Task: estimate the RPBE//r²SCAN+rVV10 result for the reaction NH3(g) → N(surface) + 3/2 H2(g) on clean Al(110) surface after uptake of 1.1 N atoms/nm² (0.90 nm² supercell) (remark: r2SCAN+rVV10 missed its lab check).
Answer: mean reaction energy (from zero up to this coverage) 0.11 eV

Task: estimate the HSE06//r²SCAN+rVV10 result for the reaction OH(surface) + HBr(g) → Br(surface) + H2O(g) on rearranged OH-bearing amorphous Al2O3 slab with 1.8 Br atoms per nm² in place of OH (1.11 nm² supercell) (remark: not checked against measurements; a rebuilt layer, which a real surface needn't reach; one patch of a glass that a learned potential made).
Answer: mean reaction energy (from zero up to this coverage) -0.33 eV and mean reaction energy (from 0.9 per nm² up to this coverage) -0.30 eV

Q: What does RPBE//r²SCAN+rVV10 give for the reaction O(surface) + F2(g) → 2 F(surface) + 1/2 O2(g) on initially bare m-HfO2(-111) after substitution of 10.7 O/nm² by 2 F per O removed (1.31 nm² supercell) (remark: not checked against measurements; a rebuilt layer, which a real surface needn't reach)?
A: The mean reaction energy (from zero up to this coverage) is -4.24 eV.

Q: What does rev-vdW-DF2//r²SCAN+rVV10 give for the reaction H(surface) + HCl(g) → Cl(surface) + H2(g) on H-passivated Si(110) (one H per top Si atom) in which 7.2 H/nm² have been swapped for Cl (1.25 nm² supercell) (remark: r2SCAN+rVV10 missed its lab check on metals)?
A: The mean reaction energy (from zero up to this coverage) is -0.71 eV and the mean reaction energy (from 4.8 per nm² up to this coverage) is -0.52 eV.